Simulation summary

Calculations on Mg replacing Ag (MgAg) in LaAu10Ag2 (P-1) (1 in every 4 substituted) with PBEsol yield an electronic density of states near the Fermi level (within about 0.4 eV) of 0.312 states/eV per atom.